Within r2SCAN, a (10-10) film of Co3AuSn2 (about 11 Å thick (on the ordered crystal's own axes)) is found to have a calculated band gap of 0.00 eV. The neutral Hf vacancy (VHf) (6-fold site) in Hf4SiN3 in P6_3/mmc, #194 (48-atom supercell, referenced to the pure elements) was studied in r2SCAN (remark: doubtful), where its formation energy equals 1.61 eV. Within HSE06, Au3Al2(10-11) in R-3m, #166 (thickness t = 10.5 Å) (remark: doubtful: it includes the strain energy of another functional's geometry) is found to have a surface energy of 0.89 J/m². Within PBEsol+SOC, the neutral H interstitial (H_i) in AgSnSb in F-43m, #216 (calculated in a cell of 24 atoms) is found to have a calculated gap between filled and empty levels of 0.000 eV. NbSn2(101) in I4/mcm, #140 (thickness t = 8.6 Å) was studied in r2SCAN+rVV10 (remark: doubtful: it includes the strain energy of another functional's geometry), where its surface energy equals 1.23 J/m². The (100) surface of InAl2P2Sb in I-4m2 (8.2 Å film) was studied in HSE06, where its surface energy equals 0.68 J/m². Fe3Ru5Co2Ni4 in Amm2 was studied in PBEsol (remark: doubtful), where its net magnetic moment equals 0.35 μB per atom. A thin (110)-oriented layer of Sc3GaO (approximately 13 Å thick, indexed in the ordered unit cell, with In on the outermost Sc sites) was studied in PBEsol, where its calculated band gap equals 0.00 eV. Y2C(001) in Fd-3m, #227 (thickness t = 7.7 Å) was studied in r2SCAN, where its density of states within about 0.2 eV of the Fermi level equals 0.590 states/eV per atom. Cl substituting for O (next to 1 Bi) in La6BiO12 in R-3 (1 in 24) was studied in r2SCAN, where its substitution energy equals -0.52 eV. The (100) surface of VMoRu in P4/nmm (12.1 Å film) was studied in HSE06, where its density of states within about 0.2 eV of the Fermi level equals 0.631 states/eV per atom. An In dopant on an Al site (InAl) (4-fold site) in CaPtAl4 in P2_1/m, #11 (sublattice concentration 1/16) was studied in SCAN+rVV10, where its density of states within about 0.4 eV of the Fermi level equals 0.308 states/eV per atom. Within r2SCAN, LaIr2Al3(110) in Cmcm, #63 (thickness t = 6.2 Å) is found to have a density of states within about 0.2 eV of the Fermi level of 0.510 states/eV per atom. Within HSE06, a W dopant on a Ti site (WTi) in HfZr2TiN4 in P-6m2, #187 (sublattice concentration 1/4) is found to have a density of states within about 0.4 eV of the Fermi level of 0.249 states/eV per atom. Within PBEsol+DMFT, CoPd2(001) in I4/mmm, #139 (thickness t = 11.1 Å) is found to have a largest lasting moment of a d shell in the paramagnet of 1.888 μB and a largest instantaneous moment of a d shell of 1.997 μB. When AgGaS2 (I-42d) is measured, the band gap is 2.64 eV (chalcopyrite). Within evGW@r2SCAN, chalcopyrite AgGaS2 in I-42d is found to have a calculated widest gap near the Fermi level of 2.239 eV and a calculated gap between filled and empty levels of 2.239 eV. Within r2SCAN, MnCo3B2 in Fmm2, #42 is found to have a density of states within about 0.4 eV of the Fermi level of 0.555 states/eV per atom, a spin polarisation near the Fermi level of -21.69 % and a largest spin moment on one atom of 2.916 μB. A neutral Ge vacancy (site 3 of 5) in Sn3Ge5Si4 in Cm (36-atom cell, from the pure elements) was studied in PBEsol+SOC (remark: doubtful: it includes the strain energy of another functional's geometry), where its formation energy equals 1.51 eV. Within MACE-MPA-0 (machine-learned potential), Y2Fe3RuAs2P2 in C2 is found to have a shear modulus (Hill average) of 69.50 GPa, a Young's modulus (Hill average) of 179.2 GPa, a highest zone-centre vibration of the computed cell of 372.2 cm⁻¹, an energy of mixing from YRu2AsP and YFe2AsP in the I4mm structure of 11.20 meV/atom, a Poisson's ratio (Hill average) of 0.289 and a longitudinal speed of sound in a polycrystal of 5.714 km/s. NbSn2Se6 in C2/m, #12 was studied in HSE06+D3(BJ), where its density of states within about 0.4 eV of the Fermi level equals 0.172 states/eV per atom. Within PBEsol, the neutral Ag vacancy (VAg) in HfAuAg in P4/nmm, #129 (calculated in a cell of 24 atoms) is found to have a density of states within about 0.4 eV of the Fermi level of 0.420 states/eV per atom. Ca5Ag in C2/m, #12 was studied in r2SCAN+SOC, where its density of states within about 0.4 eV of the Fermi level equals 1.002 states/eV per atom. Within HSE06, the (001) surface of AgInBi in Immm (17.6 Å film) (remark: doubtful: it includes the strain energy of another functional's geometry) is found to have a surface energy of 0.58 J/m². YAsO(100) in Imm2, #44 (thickness t = 3.9 Å) was studied in SG4, where its electron affinity equals 3.52 eV.